K$_{2}$GeSe$_{4}$ in P2$_{1}$/c, monoclinic was studied in r2SCAN+rVV10, where its E_above_hull equals 0.0 meV/atom, its E$_{coh}$ equals 3.27 eV/atom and its calculated density equals 3.73 g/cm^3. When K2GeSe4 (monoclinic) is measured, the density is 3.65 g/cm³ (X-ray density).
Ca4MgTe5 in R-3m was studied in r2SCAN+rVV10, where its m$_{h}$ (∥ ab) equals 0.77 mₑ and its hole effective mass along [001] equals 0.48 mₑ.
Within r2SCAN+rVV10, Na3AsBr6 in P21/c is found to have an electron band mass of 1.30 mₑ.
Y5Ag2Te in I4/mcm was studied in r2SCAN (remark: metallic, and in good metals electrons carry most of the heat), where its bulk-to-shear modulus ratio equals 2.27, its v$_{l}$ equals 3.93 km/s, its transverse sound velocity equals 2.07 km/s, its average elastic wave velocity v$_{m}$ equals 2.32 km/s, its θ$_{D}$ equals 230 K and its minimal lattice thermal conductivity (k$_{min}$) equals 0.50 W m-1 K-1.
BiAlO4 in Cmmm was studied in r2SCAN, where its average Bader charge of Bi equals 2.67 e, its average Bader charge of Al equals 2.60 e and its average Bader charge of O equals -1.32 e.
Within r2SCAN, K$_{2}$Tl(CO$_{3}$)$_{2}$ in C2/m, monoclinic is found to have an occupation n_2p per C atom of 1.4, a centroid of the occupied C 2p PDOS (E$_{F}$ = 0) of -6.57 eV, an occupation n_2p per O atom of 4.8 and a centroid of the occupied O 2p PDOS (E$_{F}$ = 0) of -3.77 eV.
Within r2SCAN, ScPd$_{3}$Si$_{2}$ in C2/m, monoclinic is found to have a free-carrier plasma frequency of 2.93 eV, a root-mean-square Fermi velocity of 3.14 ×10⁵ m/s, a λ × ρ$_{0}$ of 20.5 ×10⁻¹⁶ Ω m², a ħω_p,min of 2.42 eV, a largest principal plasma frequency of 3.38 eV and a product of bulk resistivity and mean free path (ρ$_{0λ}$) along the optimal axis of 15.6 ×10⁻¹⁶ Ω m².
The 121Sb Mössbauer spectrum of AgBiSbS4 in Imma was studied in r2SCAN+rVV10, where its Sb isomer shift relative to InSb equals -4.40 mm/s, its nuclear quadrupole coupling constant of antimony equals 1.97 mm/s, its EFG V$_{zz}$ (Sb) equals -4.50 ×10²¹ V/m² and its asymmetry parameter of the electric field gradient at Sb equals 0.36.